| Crystal | Symmetry | Functional | Remark | top zone-centre optical mode [cm-1] |
|---|---|---|---|---|
| rhombohedral ordered Sn0.5Si0.5C | R3m, rhombohedral | PBEsol | without LO-TO splitting | 806 |